Calculated properties

Sc₂IrCoGa₄ (space group No. 38) by HSE -> calculated band gap 0.00 eV
HgAsP, (112̄0) slab, about 9 Å thick (on the ordered crystal's own axes) by HSE12s -> calculated band gap 0.28 eV
TaNi5 (space group Cmmm), Hf substituting for Ta, 1 in 6 by GGA-PBEsol -> density of states within about 0.4 eV of the Fermi level 0.933 states/eV per atom
KSnF3 (space group R-3) by SevenNet-0 (machine-learned potential) -> elastic constant C44 8.19 GPa, Poisson's ratio (Hill average) 0.267, longitudinal speed of sound in a polycrystal 2.524 km/s, transverse speed of sound in a polycrystal 1.423 km/s, elastic Debye temperature 175.5 K
BaPt₂In(112̄0) surface (space group No. 166), 6.9 Å film by r²SCAN -> mean distance to the nearest neighbour 2.797 Å, distance between the film's outermost nuclei 4.852 Å, shortest distance between two atoms 2.641 Å
Sc₆RuP₂(101̄0) surface (space group No. 189), 18.5 Å film by r²SCAN+rVV10+SOC -> surface energy 1.11 J/m2
HfPt₆Ag (space group No. 123), neutral platinum antisite on the silver site, 32-atom cell by r²SCAN -> mean outward shift of the defect site's first shell of neighbours -0.024 Å, largest shift of a host atom 0.053 Å
YAgAl (space group P31m), neutral Y vacancy, 54-atom cell by r²SCAN -> mean outward shift of the defect site's first shell of neighbours -0.050 Å, largest shift of a host atom 0.321 Å
Ba₂Mg₆Ga₃ (space group No. 157), neutral magnesium antisite on the barium site, 33-atom cell by GGA-PBEsol (remark: doubtful: the cell's symmetry or starting geometry may have kept it from a lower structure) -> density of states within about 0.4 eV of the Fermi level 0.627 states/eV per atom
Y2IrNi (space group P21/m) by PET-OMat-S (machine-learned potential) -> lowest optical phonon at the zone centre (negative if imaginary) 65.11 cm⁻¹
FrRbMnF6 (space group F-43m) by HSE -> energy of formation -2.78 eV/atom
Sc₄Ru₂PdGa(112̄0) surface (space group No. 166), 4.5 Å film by HSE -> work function 3.35 eV